Simulation summary

Sc4AsS4 (C2/m, #12) (+1.5% uniaxial strain parallel to [100]) was studied in DFT (r2SCAN), where its distance from scandium to the furthest atom in its first coordination sphere equals 2.701 Å and its mean transverse normal strain equals -0.321 %.

PbSi7C2 (Imm2, #44) was studied in DFT-PBEsol, where its mean atomic volume equals 15.6 Å^3/atom.

Within rev-vdW-DF2, Sn3WSe8 (R-3m) (remark: doubtful: the average over energy may be far from the value at the Fermi level itself, and can even change the other way) is found to have a near-Fermi-level density of states (DOS, window half-width ≈ 0.4 eV) of 0.533 states/eV per atom.

Within PBEsol+SOC, MoP2 (Pa-3, #205) is found to have a near-Fermi-level density of states (DOS, window half-width ≈ 0.4 eV) of 0.891 states/eV per atom, a largest local spin magnetic moment μ_spin of 1.862 μB and a maximum on-site orbital magnetic moment (absolute value) of 0.045 μB.

Ba2AuAg3Sn4 (P-4m2) was studied in PET-OMAD-S (machine-learned potential) (remark: without LO-TO splitting), where its ω_max(Γ) equals 156 cm⁻¹.

GaMo3C2 (P63/mmc, #194) (constrained to the Nb3GaC2 lattice) was studied in r2SCAN+rVV10, where its computed E_gap equals 0.00 eV.

Sn2Mg3S3Te2 (R3m, #160) was studied in DFT (r2SCAN), where its directional harmonic mean hole mass ⟨1/mh*⟩⁻¹ equals 0.425 mₑ.

Within DFT (r2SCAN), MnSc6GeN (F-43m, #216) is found to have a near-Fermi-level density of states (DOS, window half-width ≈ 0.2 eV) of 0.875 states/eV per atom, a spin polarisation of the electronic states near the Fermi level of -53.23 % and a largest local spin magnetic moment μ_spin of 3.867 μB.

AlS (I4/mmm, #139) was studied in hybrid DFT (HSE06), where its computed smallest valence-to-conduction band gap at the same k-point equals 2.214 eV.

Within MACE-MPA-0 (machine-learned potential), CdNi8 (I4/mmm, #139) is found to have a lowest zone-center optical phonon frequency (negative if imaginary) of 118.8 cm⁻¹.

Within MACE-MPA-0 (machine-learned potential), Pt3YB2 (P6/mmm, #191) is found to have a formation energy per atom of -0.60 eV/atom.

Sn3MgC4N8 (R-3m, #166) was studied in BEEF-vdW, where its elastic Debye temperature θD equals 343.8 K.